First-principles data

TaMo7 [R-3m] was studied in r2SCAN+D3(BJ) (remark: doubtful: it includes the strain energy of another functional's geometry), where its energy of formation equals -0.1 eV/atom. WO3 [Pbcn] was studied in PBEsol, where its energy of formation equals -2.2 eV/atom. Experiment gives WO3 (monoclinic, P21/c) a formation enthalpy of -842.7 kJ/mol (298 K). Within HSE06, Mg2LaZn4 [I4/mmm] (remark: doubtful: it includes the strain energy of another functional's geometry) is found to have an energy of formation of -0.2 eV/atom. Na2ThP2 [P-3m1] was studied in HSE06, where its energy of formation equals -1.0 eV/atom. Within rVV10, a nanosheet of MnSeF [P3m1] (1L) is found to have an energy of formation of -1.2 eV/atom. Po3Se [Im-3m] was studied in PBEsol+SOC (remark: doubtful: it includes the strain energy of another functional's geometry), where its energy of formation equals 0.0 eV/atom. Within optB88-vdW, Ca3Sn [P63/mmc] (remark: doubtful: it includes the strain energy of another functional's geometry) is found to have an energy of formation of -0.5 eV/atom. Ti6In2O [Fm-3m] was studied in TM (remark: doubtful: it includes the strain energy of another functional's geometry), where its energy of formation equals -0.8 eV/atom. TiIrCoGe [I-4m2] was studied in LDA (remark: doubtful: it includes the strain energy of another functional's geometry), where its energy of formation equals -0.6 eV/atom. ZnSnPSb [Cc] was studied in PET-MAD-S 1.6 (machine-learned potential), where its energy of formation equals -0.2 eV/atom. Within r2SCAN, Ac2Cu2O5 [C2/m] is found to have an energy of formation of -2.3 eV/atom. Within rSCAN, rhombohedral BaBiO3 (remark: doubtful: it includes the strain energy of another functional's geometry) is found to have an energy of formation of -2.0 eV/atom. Mg2Pb3GeSn2Se8 [C2/m] was studied in PET-OMat-S (machine-learned potential), where its energy of formation equals -0.6 eV/atom. Within PBEsol, ordered SnCd0.75Hg0.25S2 [P-3m1] is found to have an energy of formation of -0.2 eV/atom. Within rVV10, TiSn4S5Se5 [Cm] is found to have an energy of formation of -0.5 eV/atom. Within r2SCAN-L, Ta4C2SbAs [P-6m2] (remark: doubtful: it includes the strain energy of another functional's geometry) is found to have an energy of formation of -0.5 eV/atom. Nb3N [Pnma] was studied in r2SCAN+SOC, where its energy of formation equals -0.7 eV/atom. PtAgCu5Al [R3m] was studied in r2SCAN, where its energy of formation equals -0.1 eV/atom. Within AM05, Sr2MnCu3As4 [P-4m2] (remark: not the ground state; doubtful: it includes the strain energy of another functional's geometry) is found to have an energy of formation of -0.5 eV/atom. MgTi2C [P63/mmc] was studied in HSE06 (remark: doubtful: it includes the strain energy of another functional's geometry), where its energy of formation equals -0.6 eV/atom. Within HSE06, BaCrO4 [I41/a] is found to have an energy of formation of -2.2 eV/atom. In the lab, BaCrO4 (Pnma) shows a formation enthalpy of -342.2 kcal/mol (298 K). Sr3Al3SiGeNbO14 [P3] was studied in PBEsol, where its energy of formation equals -2.9 eV/atom. HfNb2Ge [Cmcm] was studied in r2SCAN-L (remark: doubtful: it includes the strain energy of another functional's geometry), where its energy of formation equals -0.4 eV/atom. Ba5Ga [P4/mmm] was studied in LDA (remark: doubtful: it includes the strain energy of another functional's geometry), where its energy of formation equals 0.0 eV/atom. TiVRhGa [F-43m] was studied in PBEsol, where its energy of formation equals -0.5 eV/atom. Within HSE06, ScHf4N4 [I4/m] (remark: doubtful: it includes the strain energy of another functional's geometry) is found to have an energy of formation of -1.7 eV/atom. Within optPBE-vdW, Ni2In5Au3Ag2 [Imm2] (remark: doubtful: it includes the strain energy of another functional's geometry) is found to have an energy of formation of 0.0 eV/atom. Within MACE-MPA-0 (machine-learned potential), UNI [P4/nmm] (remark: doubtful: it includes the strain energy of another functional's geometry) is found to have an energy of formation of -1.4 eV/atom. Within HSE06, PdAu5InSb [Amm2] is found to have an energy of formation of -0.1 eV/atom. ordered NbAs0.375P0.625 [Pmm2] was studied in r2SCAN-L (remark: doubtful: it includes the strain energy of another functional's geometry), where its energy of formation equals -0.9 eV/atom. Within r2SCAN+D3(BJ), La2Rh2Zn [C2/c] is found to have an energy of formation of -0.7 eV/atom. Within MACE-MPA-0 (machine-learned potential), CoNiCu [P4mm] is found to have an energy of formation of 0.1 eV/atom.